formula & space group & theory & result & measured \\
\hline
BiSbTeS2 & R3m & r²SCAN+rVV10 & crystal density 6.23 g/cc; energy above the convex hull of competing phases 21 meV atom⁻¹; cohesive energy of the solid 3.11 eV atom⁻¹ & - \\
RaBa3Ta2O9 & P63/m, No. 176 & r²SCAN+rVV10 & crystal density 7.18 g/cc; energy above the convex hull of competing phases -6 meV atom⁻¹; cohesive energy of the solid 6.64 eV atom⁻¹ & - \\
RbTl3Cr2O8 & P21/m, No. 11 & r²SCAN+rVV10 & crystal density 6.38 g/cc; energy above the convex hull of competing phases 3 meV atom⁻¹; cohesive energy of the solid 4.44 eV atom⁻¹ & - \\
Ba2GaSi3 & P3m1 & r2SCAN meta-GGA & crystal density 4.56 g/cc; energy above the convex hull of competing phases 17 meV atom⁻¹; cohesive energy of the solid 3.97 eV atom⁻¹; electronic density of states at the Fermi level N(EF) 0.30 per eV per atom & - \\
Mg5HgGa3Al & R3m, No. 160 & DFT (PBE) & crystal density 4.65 g/cc; energy above the convex hull of competing phases 50 meV atom⁻¹; cohesive energy of the solid 2.00 eV atom⁻¹; electronic density of states at the Fermi level N(EF) 0.36 per eV per atom & - \\
Sm3CuGeS7 & P63 & r2SCAN meta-GGA & crystal density 5.28 g/cc; energy above the convex hull of competing phases -45 meV atom⁻¹ & density = 5.382 g/cm³ (hexagonal, calculated from X-ray cell) \\
RbTlSb2Te4 & P2/m, No. 10 & r²SCAN+rVV10 & crystal density 6.16 g/cc; energy above the convex hull of competing phases 7 meV atom⁻¹; cohesive energy of the solid 2.77 eV atom⁻¹ & - \\
LuReB2 & Pnma, No. 62 & r2SCAN meta-GGA & crystal density 13.17 g/cc; energy above the convex hull of competing phases -10 meV atom⁻¹; cohesive energy of the solid 6.72 eV atom⁻¹; electronic density of states at the Fermi level N(EF) 0.11 per eV per atom & - \\